{"compound": "Li₂Fe₂PAs", "space_group": "P4mm", "system": "biaxial ε_∥ = +1%, (110) plane", "method": "PBEsol", "relative change in the (110) interplanar spacing [%]": -0.363}